First-principles data

We ran optB88-vdW on AgCuAlGaSe4 (Pm, no. 6) (remark: doubtful: it includes the strain energy of another functional's geometry) and found that its energy of mixing from AgCuAl2Se4 and AgCuGa2Se4 in the Amm2 structure is 1.078 meV/atom.